CsNaSe [P4/nmm] (on the lattice of RbNaSe) was studied in GAM (remark: without LO-TO splitting), where its highest phonon wavenumber at q = 0 (without LO–TO splitting) equals 189 cm-1.
orthorhombic AgCuAl6 [Cmmm, No. 65] was studied in PBEsol (remark: without LO-TO splitting), where its highest phonon wavenumber at q = 0 (without LO–TO splitting) equals 336 cm-1.